formula, space group, theory, result
Co8Cu, I4/mmm, DFT (r2SCAN), bare conduction-electron plasma energy E_p 6.99 eV; lowest principal unscreened plasma frequency 6.89 eV; lowest bulk plasmon energy 12.04 eV; localized surface plasmon resonance quality factor −ε_1/ε_2 at 633 nm 0.52; solar absorptance of an opaque sample 29 %; VLT (10 nm film) 23 %
Rh4InSb3, Pm, DFT (r2SCAN), bare conduction-electron plasma energy E_p 3.38 eV; lowest principal unscreened plasma frequency 2.42 eV; lowest bulk plasmon energy 17.15 eV; solar absorptance of an opaque sample 48 %; VLT (10 nm film) 26 %; width of the hyperbolic region 0.00 eV
Mg2InGe, P21/m, DFT (r2SCAN), bare conduction-electron plasma energy E_p 5.18 eV; lowest principal unscreened plasma frequency 4.64 eV; lowest bulk plasmon energy 12.93 eV; solar absorptance of an opaque sample 35 %; VLT (10 nm film) 10 %; width of the hyperbolic region 0.00 eV
V4AlC3 MAX phase, -, DFT (r2SCAN), bare conduction-electron plasma energy E_p 2.49 eV; lowest principal unscreened plasma frequency 1.43 eV; lowest bulk plasmon energy 13.18 eV; solar absorptance of an opaque sample 43 %; VLT (10 nm film) 20 %; width of the hyperbolic region 0.00 eV
MgIrPdIn, F-43m, DFT (r2SCAN), "bare conduction-electron plasma energy E_p 5.98 eV; lowest bulk plasmon energy 14.88 eV; localized surface plasmon resonance quality factor −ε_1/ε_2 at 633 nm 0.43; solar absorptance of an opaque sample 35 %; VLT (10 nm film) 34 %; mean ε2 over 800–2500 nm (interband only, no Drude term) 27"
CoNi9Ga2, P4/mmm, DFT (r2SCAN), bare conduction-electron plasma energy E_p 4.24 eV; lowest principal unscreened plasma frequency 3.68 eV; lowest bulk plasmon energy 13.10 eV; localized surface plasmon resonance quality factor −ε_1/ε_2 at 633 nm 0.55; solar absorptance of an opaque sample 30 %; VLT (10 nm film) 19 %
Sr2Ni3PtSn4, P-4m2, DFT (r2SCAN), bare conduction-electron plasma energy E_p 4.50 eV; lowest principal unscreened plasma frequency 3.19 eV; lowest bulk plasmon energy 12.86 eV; localized surface plasmon resonance quality factor −ε_1/ε_2 at 633 nm 0.54; solar absorptance of an opaque sample 38 %; VLT (10 nm film) 40 %
Zr3Pt4Zn2, C2/m, DFT (r2SCAN), bare conduction-electron plasma energy E_p 3.05 eV; lowest principal unscreened plasma frequency 2.70 eV; lowest bulk plasmon energy 13.34 eV; solar absorptance of an opaque sample 45 %; VLT (10 nm film) 28 %; width of the hyperbolic region 0.00 eV
Y3NiPt2, P21/m, DFT (r2SCAN), bare conduction-electron plasma energy E_p 3.22 eV; lowest principal unscreened plasma frequency 2.65 eV; lowest bulk plasmon energy 12.01 eV; localized surface plasmon resonance quality factor −ε_1/ε_2 at 633 nm 0.15; solar absorptance of an opaque sample 42 %; VLT (10 nm film) 28 %
Pt5Ga3, Cmmm, DFT (r2SCAN), "bare conduction-electron plasma energy E_p 4.84 eV; lowest principal unscreened plasma frequency 3.43 eV; solar absorptance of an opaque sample 44 %; VLT (10 nm film) 20 %; mean ε2 over 800–2500 nm (interband only, no Drude term) 25"
YTaN2, R-3m, DFT (r2SCAN), bare conduction-electron plasma energy E_p 5.89 eV; lowest principal unscreened plasma frequency 4.90 eV; lowest bulk plasmon energy 14.73 eV; localized surface plasmon resonance quality factor −ε_1/ε_2 at 633 nm 1.9; solar absorptance of an opaque sample 25 %; VLT (10 nm film) 47 %
HfTe, P4/nmm, r2SCAN+rVV10, bare conduction-electron plasma energy E_p 2.67 eV; lowest principal unscreened plasma frequency 2.22 eV; lowest bulk plasmon energy 18.68 eV; solar absorptance of an opaque sample 57 %; VLT (10 nm film) 28 %; width of the hyperbolic region 0.00 eV
Sr2CaPd4As3, P-4m2, DFT (r2SCAN), "bare conduction-electron plasma energy E_p 2.85 eV; lowest bulk plasmon energy 13.40 eV; solar absorptance of an opaque sample 55 %; VLT (10 nm film) 44 %; width of the hyperbolic region 0.00 eV; mean ε2 over 800–2500 nm (interband only, no Drude term) 18"
ScZrNi2Al4, Amm2, DFT (r2SCAN), bare conduction-electron plasma energy E_p 3.32 eV; lowest principal unscreened plasma frequency 1.66 eV; lowest bulk plasmon energy 16.17 eV; solar absorptance of an opaque sample 45 %; VLT (10 nm film) 24 %; width of the hyperbolic region 0.01 eV
Y2RuPdC, P4/mmm, DFT (r2SCAN), bare conduction-electron plasma energy E_p 5.11 eV; lowest principal unscreened plasma frequency 4.13 eV; lowest bulk plasmon energy 7.97 eV; localized surface plasmon resonance quality factor −ε_1/ε_2 at 633 nm 0.26; solar absorptance of an opaque sample 43 %; VLT (10 nm film) 42 %
Sr2Pt4GeAs3, P-4m2, DFT (r2SCAN), bare conduction-electron plasma energy E_p 4.27 eV; lowest principal unscreened plasma frequency 2.90 eV; lowest bulk plasmon energy 14.88 eV; localized surface plasmon resonance quality factor −ε_1/ε_2 at 633 nm 0.35; solar absorptance of an opaque sample 43 %; VLT (10 nm film) 40 %
UVC2, Pnma, DFT (r2SCAN), "bare conduction-electron plasma energy E_p 2.01 eV; lowest principal unscreened plasma frequency 1.90 eV; solar absorptance of an opaque sample 47 %; VLT (10 nm film) 25 %; mean ε2 over 800–2500 nm (interband only, no Drude term) 37"
MgCo2NiC, P4/mmm, DFT (r2SCAN), bare conduction-electron plasma energy E_p 1.57 eV; lowest principal unscreened plasma frequency 1.48 eV; lowest bulk plasmon energy 16.43 eV; localized surface plasmon resonance quality factor −ε_1/ε_2 at 633 nm 0.20; solar absorptance of an opaque sample 45 %; VLT (10 nm film) 28 %
YMg5Pt, Cmcm, DFT (r2SCAN), bare conduction-electron plasma energy E_p 4.25 eV; lowest principal unscreened plasma frequency 3.17 eV; lowest bulk plasmon energy 11.49 eV; localized surface plasmon resonance quality factor −ε_1/ε_2 at 633 nm 0.94; solar absorptance of an opaque sample 26 %; VLT (10 nm film) 26 %
Sc3IrGaAl2Ge2, Amm2, DFT (r2SCAN), bare conduction-electron plasma energy E_p 2.79 eV; lowest principal unscreened plasma frequency 2.63 eV; lowest bulk plasmon energy 16.42 eV; solar absorptance of an opaque sample 52 %; VLT (10 nm film) 21 %; width of the hyperbolic region 0.00 eV
La2Pd3Al4Si, P-4m2, DFT (r2SCAN), bare conduction-electron plasma energy E_p 3.96 eV; lowest principal unscreened plasma frequency 2.17 eV; lowest bulk plasmon energy 13.32 eV; localized surface plasmon resonance quality factor −ε_1/ε_2 at 633 nm 0.16; solar absorptance of an opaque sample 39 %; VLT (10 nm film) 26 %
SrAu4Ga8Si, P4mm, DFT (r2SCAN), bare conduction-electron plasma energy E_p 5.10 eV; lowest principal unscreened plasma frequency 3.02 eV; lowest bulk plasmon energy 13.98 eV; localized surface plasmon resonance quality factor −ε_1/ε_2 at 633 nm 0.20; solar absorptance of an opaque sample 32 %; VLT (10 nm film) 18 %
ZrNi9Sn2, P4/mmm, DFT (r2SCAN), bare conduction-electron plasma energy E_p 2.39 eV; lowest principal unscreened plasma frequency 2.25 eV; lowest bulk plasmon energy 16.08 eV; localized surface plasmon resonance quality factor −ε_1/ε_2 at 633 nm 0.42; solar absorptance of an opaque sample 37 %; VLT (10 nm film) 23 %
BaMg13, Fm-3c, DFT (r2SCAN), "bare conduction-electron plasma energy E_p 2.86 eV; lowest bulk plasmon energy 9.95 eV; localized surface plasmon resonance quality factor −ε_1/ε_2 at 633 nm 1.5; solar absorptance of an opaque sample 20 %; VLT (10 nm film) 23 %; mean ε2 over 800–2500 nm (interband only, no Drude term) 80"